We ran DFT-HSE06 on the (100) surface plane of As2Pd7Sc [I4/mmm] (6.0 Å thick film) and found that its density of states within about 0.2 eV of the Fermi level is 0.262 states/eV per atom.